First-principles data

r2SCAN+rVV10 run on LiH2SI [Pmma] finished: hole mass (along b) = 1.0 m_e, hole mass (along a) = 1.2 m_e, hole mass (along c) = 2.6 m_e
r²SCAN run on CaBiRuO6 [P-31c] finished: electrons per atom (filled shells, Bi 6s) = 1.1, band centre from the valence band top (filled shells, Bi 6s) = -9.02 eV, electrons per atom (filled shells, Bi 6p) = 1.1, band centre from the valence band top (filled shells, Bi 6p) = -4.50 eV, electrons per atom (filled shells, Ru 4d) = 5.5, band centre from the valence band top (filled shells, Ru 4d) = -4.12 eV
HSE06 run on Zn2FeTa2O8 [C2/c] finished: sizes of the largest moments within atomic spheres (Fe) = 3.45 μB
r2SCAN+rVV10 run on Cs2AuZnO [P21/m] finished: mean Bader charge (Cs) = 0.76 e, mean Bader charge (Au) = -0.78 e, mean Bader charge (Zn) = 0.58 e, mean Bader charge (O) = -1.33 e
r²SCAN run on Ta2NbFe3 [P4/mmm] finished: quadrupole coupling size (Nb) = 3.78 MHz, highest NQR line (Nb) = 0.630 MHz
r2SCAN+U shifted to the HSE06 gap run on Ca2Co2O5 [P2/c] finished: computed onset above band gap = 0.16 eV, onset of direct absorption at 10 per μm = 3.56 eV, direct absorption at 589 nm = 0.00 per μm, efficiency of an ideal solar cell 0.5 μm thick by direct absorption = 11.8 %
r²SCAN run on BaPdCuSn2 [P4/nmm] finished: mean Bader basin volume (Ba) = 26.2 Å³, mean Bader basin volume (Pd) = 24.3 Å³, mean Bader basin volume (Cu) = 18.4 Å³, mean Bader basin volume (Sn) = 25.6 Å³
r²SCAN run on cubic Laves phase LuCo2 finished: mean Bader basin volume (Lu) = 13.9 Å³, mean Bader basin volume (Co) = 15.0 Å³
r²SCAN run on YNb2Ru5B2 [Cmmm] finished: computed band gap = 0.00 eV
r²SCAN run on NiCuZn2 [Cmmm] finished: states at the Fermi level per eV per atom of its element (Ni 3d) = 0.76, states at the Fermi level per eV per atom of its element (Cu 3d) = 0.087, states at the Fermi level per eV per atom of its element (Zn 3d) = 0.009
r²SCAN run on Ba2Rh4Sn3Sb [P-4m2] finished: mean Bader basin volume (Ba) = 25.0 Å³, mean Bader basin volume (Rh) = 23.0 Å³, mean Bader basin volume (Sn) = 22.3 Å³, mean Bader basin volume (Sb) = 24.1 Å³
r²SCAN run on ThCr2Si2-type TlCo2Se2 [I4/mmm] finished: formation energy = -0.27 eV per atom